DFT results

AlSBr [P3m1]
functional: RPA@r2SCAN
E − E(P21/m): -2.17 meV per atom

La2NiCu [P4/mmm]
functional: hybrid DFT (HSE06)
remark: doubtful: it includes the strain energy of another functional's geometry
E − E(P21/m): 44.85 meV per atom

KHCl2 [I4/mcm]
functional: TM
remark: doubtful: it includes the strain energy of another functional's geometry
E − E(P21/m): -25.17 meV per atom

VAu [Pm-3m]
functional: MS2
remark: doubtful: it includes the strain energy of another functional's geometry
E − E(P21/m): 50.85 meV per atom